DFT results

ωB97M-V without VV10//ωB97X-D3(BJ) run on gaseous P(NMe2)2, name: bis(dimethylamido)phosphorus finished: dipole moment = 1.54 D
HISS + transition-state theory with r2SCAN prefactors run on interstitial H in amorphous Ga-Zn-O with an Ga/Zn atomic ratio of 1/1, independent structural model 5 with 162 atoms (remark: a learned potential made the glass; the activation energy is too high, to judge by measurements) finished: lg(D / cm² s⁻¹) at 100 °C for q = +1 = -16.4, lg(D / cm² s⁻¹) at 200 °C for q = +1 = -13.4, lg(D / cm² s⁻¹) at 300 °C for q = +1 = -11.4, lg(D / cm² s⁻¹) at 400 °C for q = +1 = -10.0
transition-state theory on r2SCAN+rVV10 run on hydroxylated monoclinic ZrO2(-111), with 4.5 bridging OH per nm², reaction [C2H3O2]* + MoCl5 → Cl* + [C2H3O2]MoCl4* at a full inhibitor layer of acetic acid (bound by AcOH + OH* → C2H3O2* + H2O; 4.5 per nm²), 1.33 nm² cell, gas at 10 Pa (remark: not checked against measurements; an unconfirmed saddle; in the adsorbed product the ligand only bridges to the surface; other bonds change too; the product can fall back, so it assumes a further step that takes 1 s; with estimated vibrations) finished: log10(net TOF / s⁻¹) at 250 °C, without competing reactions = -5.3, log10(net TOF / s⁻¹) at 400 °C, without competing reactions = -7.3, log10(net TOF / s⁻¹) at 550 °C, without competing reactions = -8.5
RPBE//rev-vdW-DF2 run on *CH3CH → *CH3C + *H over Ir(211) (remark: not checked against measurements) finished: ΔrE for separately adsorbed species = -0.44 eV
hybrid DFT (HSE06) run on hexagonal lanthanum(III) oxide, diffusion of the Ti_La-V_La complex, path: the lowest for long-range travel within one plane, charge -2 (remark: not checked against measurements) finished: lowest eigenvalue of the saddle-point elastic dipole tensor relative to the orientation-averaged ground state (positive for lattice expansion) = 5.6 eV, intermediate principal value of the saddle-point elastic dipole tensor relative to the orientation-averaged ground state (positive = expansive) = 9.9 eV, max. principal value of the migration dipole tensor, transition state minus orientational average of the ground state (> 0 for expansion) = 23.4 eV
harmonic transition-state theory on rev-vdW-DF2 run on bond-breaking step that turns adsorbed CH3CH2CH3 into adsorbed CH3CHCH3 plus hydrogen adatom on Co/Si-terminated CoSi(100) (remark: this method missed its lab check on barriers) finished: log10 of the forward rate constant in s⁻¹ at 200 °C = 5.3, log10 of the forward rate constant in s⁻¹ at 300 °C = 6.4, log10 of the forward rate constant in s⁻¹ at 400 °C = 7.2, log10(k_rev/s⁻¹) at 300 °C, per site at unit coverages = 9.1, log10 of the reactive sticking coefficient at 300 °C = -4.7
harmonic transition-state theory on RPBE//rev-vdW-DF2 run on scission of surface-bound (CH3)2NNH2 into surface-bound N(CH3)2 and NH2 on Ru(0001) finished: log10 of the forward rate constant in s⁻¹ at 200 °C = 10.3, log10 of the forward rate constant in s⁻¹ at 300 °C = 10.8, log10 of the forward rate constant in s⁻¹ at 400 °C = 11.2, log10(k_rev/s⁻¹) at 300 °C, per site at unit coverages = -2.0, log10 of the reactive sticking coefficient at 300 °C = -3.4
DFT (r2SCAN) run on Ti_Ni at the (101) twin boundary of MnP-type NiSi, 1.01 nm² per solute atom (remark: not checked against measurements; the solute relaxes over 1 Å off that site) finished: lowest segregation energy, referenced to a substitutional site in bulk NiSi (negative values favour segregation) = -1.37 eV